Calculated properties

Compound; Symmetry; Case; Functional; Remark; Result
Al2Ti; No. 65; with the a axis shorter than b; LAK; not checked against measurements; "ballistic conductance per area (across the (001) plane) 0.330 ×10¹⁵ S/m²; ballistic conductance per area (across the (100) plane) 0.472 ×10¹⁵ S/m²; ballistic conductance per area (across the (010) plane) 0.399 ×10¹⁵ S/m²; ballistic conductance per area (across the (110) plane) 0.458 ×10¹⁵ S/m²; ballistic conductance per area (across the (101) plane) 0.422 ×10¹⁵ S/m²; ballistic conductance per area (across the (011) plane) 0.338 ×10¹⁵ S/m²"
clean NiSi(010) (Pnma setting, b the shortest axis); -; "surface Ni atom (bonded to 4 Si, and to Cl of the adsorbate; 0.2 Å above the adsorbate-free surface's top heavy atom) beside intact adsorbed TaCl5, coverage 0.89 per nm²"; r²SCAN+rVV10; "the thin slab distorts; the surface is metastable, as it has a lower form; at best metastable, as a reacted form is lower"; "shortest bond length Ni-Si 2.26 Å; longest bond length Ni-Si 2.35 Å; bond length Ni-Cl (to the adsorbate) 2.31 Å"
monoclinic (P21/c) Hf0.5Zr0.5O2 with Y on 3.12% of the cation sites, Gd on 3.12% of the cation sites and compensating vacancies on 1.56% of the O sites; -; stress-free, one quasi-random Hf15Zr15YGdO63 cell; DFT-LDA; -; "mean static permittivity (at fixed strain) 18.1; lowest principal static permittivity (at fixed strain) 15.3; middle principal static permittivity (at fixed strain) 18.7; highest principal static permittivity (at fixed strain) 20.4"
SiCl3OH(ads) → SiCl3(ads) + OH(ads) on Mo3Si(110) with Si termination; -; -; rev-vdW-DF2; not checked against measurements; reaction energy (each species adsorbed separately) -0.66 eV
low-density a-InGaZnO4 model with ρ = 5.24 g·cm⁻³; -; "In atom (bonded to 6 O; 3.94 Å from the defect) at an O vacancy (charge 0; the missing O was bonded to 2 In and 1 Ga; nearest metals In at 2.4 Å, In at 2.5 Å, Ga at 3.1 Å, Ga at 3.4 Å and In at 3.5 Å)"; r²SCAN; "not checked against measurements; a learned potential made the glass; with the core hole its sign may differ"; "initial-state In 1s binding-energy shift (relative to its element's mean in the defect-free film) 0.12 eV; initial-state In 1s binding-energy shift (relative to the same atom without the defect) 0.11 eV"
diamond cubic Si; Fd-3m; Rh on Si's site; DD-RSH-CAM; -; "distance from the Rh atom to its nearest neighbour, Si (charge -1) 2.25 Å; displacement of the Rh atom from the lattice site (charge -1) 0.30 Å"
TaC; Fm-3m; Si migration by the vacancy mechanism, on Ta's site, paired with a vacancy of Ta; r²SCAN; -; "Bader charge of Si (in the lowest state) 2.57 e; magnetic moment of Si (in the lowest state) 0.0 μB; relaxation volume (in the lowest state) -5.5 Å³; shortest Si-C distance (in the lowest state) 1.96 Å"
SiH2(NHtBu)2 adsorbed on bare α-quartz SiO2(0001), closed by siloxane bridges; -; coverage 0.70 per nm², intact; HSE06-D3//r²SCAN+rVV10; not checked against measurements; adsorption energy (negative if bound) -0.71 eV
RuF5/Ru(0001); -; -; r²SCAN+rVV10//rev-vdW-DF2; the same calculation in rev-vdW-DF2 missed its lab check; "adsorption energy (negative if bound) -4.91 eV; formation energy (against Ru(s), HF(g) and H2(g)) -0.87 eV"
protonolysis reaction TiBr4(g) + HI(g) → TiBr3I(g) + HBr(g); -; -; r²SCAN-D4//ωB97X-D3(BJ); the same calculation in ωB97M-V missed its lab check on transition metals' reaction enthalpies; reaction enthalpy at 298 K 10.9 kJ/mol
a-Al2O3 (7.2 OH/nm²); -; "reaction [C11H19O2]* + Mo(CO)6 → [C11H19O2]Mo(CO)5* + CO at a full inhibitor layer of 2,2,6,6-tetramethyl-3,5-heptanedione (enol) (bound by Hthd + OH* → C11H19O2* + H2O; 1.8 per nm²), less one molecule per cell,, 1.11 nm² cell"; r²SCAN+rVV10; "one patch of a glass that a learned potential made; the slab has a lower form"; "Bader charge of the reacting O atom at the transition state -1.26 e; Bader charge of the reacting Mo atom at the transition state 1.44 e; Bader charge of the reacting C atom at the transition state 1.16 e"
3-atom Mo nanocluster on β-Si3N4(10-10) whose surface holds 4.5 NH2 and 4.5 NH per nm²; -; lowest heaped or upright form; r²SCAN+rVV10; may include a change of the surface itself; "shortest Mo-Mo distance within the cluster 2.16 Å; shortest distance to a surface N atom 2.27 Å; net Bader charge on the cluster 0.13 e; net Hirshfeld spin moment on the cluster 1.5 μB; adhesion energy against the free cluster frozen in this shape (positive if bound) 3.13 eV"
SiN(CH3)2 adsorbed on Si-terminated CoSi2(111); -; -; rev-vdW-DF2; this method missed its lab check; formation energy (against CH4(g), NH3(g), SiH4(g) and H2(g)) 0.64 eV
CaMgPb; No. 62; r2SCAN structure, axes b < a < c; PBEsol + Boltzmann transport with a constant mean free path; "the same calculation in r2SCAN missed its lab check; its Fermi surface is small, so slight doping could change this greatly"; "ordinary weak-field Hall coefficient at 295 K (negative if electron-like) (field along a) -37.5 ×10⁻¹⁰ m³/C; ordinary weak-field Hall coefficient at 295 K (negative if electron-like) (field along b) 4.10 ×10⁻¹⁰ m³/C; ordinary weak-field Hall coefficient at 295 K (negative if electron-like) (field along c) 42.3 ×10⁻¹⁰ m³/C; ordinary weak-field Hall coefficient at 295 K (negative if electron-like) (averaged over directions) 2.94 ×10⁻¹⁰ m³/C"
the reaction Al(CH3)2Cl* + IrF6* → Al(CH3)2ClF* + IrF5* on Al/Ir-terminated IrAl(110); -; -; rev-vdW-DF2; "this method missed its lab check; the surface itself rearranges; further bonds break past the saddle"; activation barrier from the separately adsorbed reactants 0.28 eV
N diffusion in Rh (bulk); -; -; RPBE; the same calculation in r2SCAN missed its lab check; activation energy including any defect formation 1.13 eV
amorphous phase of In-Ga-Zn-O with 1:3:2 cation stoichiometry; -; Zn atom (bonded to 4 O at 1.94 to 2.12 Å), defect-free, quenched sample 1; r²SCAN with semicore states; "such values missed their lab check; a learned potential made the glass"; quadrupole coupling C_Q of ⁶⁷Zn 27.9 MHz
Mo(110) with one threefold-site O atom per two top-layer Mo atoms (2×1 periodicity); -; "Cl atom (in Cl3Ti; bonded to Ti) of the adsorbed product of the step TiCl4 → TiCl3* + Cl*, coverage 0.89 per nm²"; RPBE ΔSCF on r²SCAN+rVV10 geometries; "not checked against measurements; the product may have lower forms"; core-level Cl 2p3/2 binding-energy shift (relative to Cl bonded to Ti in gaseous TiCl4, after adding the adsorbate-free surface's work function) -2.64 eV
the gas-phase dissociative electron attachment e⁻ + MoOCl(NMe2) → MoOCl + NMe2⁻; -; -; CCSD(T)//ωB97X-D3(BJ); "not checked against measurements; some of this molecule's thresholds have a large triples correction; a ground state's spin is unsure"; thermochemical threshold energy at 0 K 2.89 eV
gaseous RhCp2; -; name: bis(cyclopentadienyl)rhodium; r²SCAN-D4//ωB97X-D3(BJ); not checked against measurements; "vertical ionization energy 4.89 eV; adiabatic ionization energy 4.77 eV; adiabatic electron affinity 0.24 eV; anion vertical detachment energy 0.75 eV"
hydrolytic cleavage of the silicon–carbon bond in Si(OH)3-CH2SiH3 (a molecular model for SiC or SiCO) by liquid water; -; 2 further explicit waters, in pure water, a second alternative to the lowest path found, dissociative path; ωB97M-V/C-PCM//B3LYP-D4; this method missed its lab check; Gibbs energy barrier at 25 °C (largest rise from the reactants or any minimum reached first) 218.9 kJ/mol
a-HfO2 (6.7 OH/nm²); -; "reaction O-[C3H9Si]* + Hf(NMe2)4 → O-Hf(NMe2)3* + [C3H9Si]NMe2 (Hf(NMe2)4 = tetrakis(dimethylamido)hafnium) at a full inhibitor layer of methoxytrimethylsilane (bound by SiMe3(OMe) + H* → SiC3H9* + CH4O; 2.5 per nm²), 1.19 nm² cell"; rev-vdW-DF2//r²SCAN+rVV10; "not checked against measurements; an unconfirmed saddle; one patch of a glass that a learned potential made; other bonds change too"; "transition-state energy (relative to the separated reactants) 1.06 eV; activation barrier (from the adsorbed state) 1.76 eV"
IrF6* on F-precovered Ir(111), 5.8 F nm⁻²; -; 1.03 nm² cell; rev-vdW-DF2; -; "net Bader charge on the adsorbate -0.82 e; work function change on adsorption 0.67 eV; highest harmonic wavenumber of the adsorbate 662 cm-1"
otherwise clean Si(001)-2×1, with its top layer of Ge; -; "reaction AsH* → As* + H* (decomposition of an adsorbed fragment; the group's H moves to a surface Ge atom that is two bonds from its site) bridging the two atoms of one dimer (Ge and Ge), 2.36 nm² cell"; transition-state theory on r²SCAN+rVV10; this method missed its lab check on barriers; "log10 of the rate constant of crossing the barrier in s⁻¹ (400 °C) 4.8; log10 of the rate constant of crossing the barrier in s⁻¹ (600 °C) 6.7; log10 of the rate constant of crossing the barrier in s⁻¹ (800 °C) 7.8; log10 of the rate constant of crossing the barrier in s⁻¹ (1000 °C) 8.6"
cubic AlAs; -; Al-site Fe, neutral, 5 unpaired electrons, 1e20 defects/cm³; PBEsol (partly with r²SCAN force constants) + T-matrix and Boltzmann transport; "the same calculation in r2SCAN missed its lab check; leaves out scattering by the defect's spin or reorientation"; "reduction of the lattice thermal conductivity at 300 K 39 %; added thermal resistivity at 300 K 9.2 m K/kW"
wurtzite GaN alloyed with Li and Ti at 4.17% and 8.33% of the cation sites, respectively; -; stress-free, one quasi-random Ga42Ti4Li2N48 cell; r²SCAN; not checked against measurements; "lattice constant a 3.196 Å; lattice constant c 5.182 Å"
MgO; Fm-3m; recoiling O atom, bonded to 6 Mg, 184-atom cell at 0 K, kicked about 3° off [100], 3° from pointing at a bonded neighbour, on a line that passes 0.1 Å from the Mg atom 2.1 Å ahead, one trajectory after a recoil of 106 eV; r²SCAN; not checked against measurements; energy stored in the relaxed damage 9.91 eV
an N vacancy near the interface of Al2O3 on GaN(0001); -; 3.5 Å into the GaN from interface 2, the N face, (000-1), of GaN against Al2O3, at a site bonded to 4 Ga; HSE; "one site in one model; a metastable level; this method missed its lab check"; "vertical level above valence band of GaN (charge +1 to 0) 3.82 eV; relaxation energy after the vertical transition (charge +1 to 0) 0.72 eV; vertical level above valence band of GaN (charge 0 to +1) 2.17 eV; relaxation energy after the vertical transition (charge 0 to +1) 0.92 eV; mass-weighted displacement ΔQ between the charge states (+1/0) 3.6 amu^½ Å"
dissociative electron capture by RuI yielding Ru⁻ + I in the gas phase; -; -; r²SCAN-D4//ωB97X-D3(BJ); "not checked against measurements; includes a large, rough spin-orbit shift; an atom's spin-orbit lowering may be too small"; thermochemical threshold energy at 0 K 1.82 eV
adsorbed atomic F on Si-terminated TaSi2(10-12); -; -; rev-vdW-DF2; this method missed its lab check; "adsorption energy (negative if bound) -5.09 eV; formation energy (against HF(g) and H2(g)) -1.20 eV"
interstitial H in amorphous Ga-Zn oxide (Ga:Zn = 1:2); -; charge -1, with H bonded to Zn at 1.58 Å, Zn at 1.75 Å, and 2.56 Å from the nearest O; r²SCAN; "a learned potential made the glass; this method's wavenumbers just missed their lab check"; "highest harmonic wavenumber of H 1753 cm-1; Bader charge of H -0.40 e"
RuAl; No. 221; freestanding 1.04 nm thick membrane with (100) surface orientation, made, 7 atomic layers, both faces Al-terminated, with 5.6 H atoms/nm² adsorbed in an ordered layer on the top face; PBEsol on rescaled r²SCAN geometries; not checked against measurements; adsorption energy per H atom (against ½ H2, negative if bound, without zero-point energy) -0.04 eV